## rutile titanium dioxide, Sr_Ti
HSE06 results
nearest-neighbor Sr-O distance (charge state 0): 2.22 Å
off-center distance of the Sr dopant, charge state 0: 0.50 Å
nearest-neighbor Sr-O distance (charge state -1): 2.26 Å
off-center distance of the Sr dopant, charge state -1: 0.37 Å
nearest-neighbor Sr-O distance (charge state -2): 2.25 Å
off-center distance of the Sr dopant, charge state -2: 0.20 Å